Simulation summary

Q: What does harmonic transition-state theory on RPBE//rev-vdW-DF2 give for MoOI<sub>2</sub>(ads) → MoI<sub>2</sub>(ads) + O(ads) on the Mo(111) surface?
A: The lg(k<sub>rev</sub>/s⁻¹) at 300 °C, site-normalised, unit coverages is 8.7.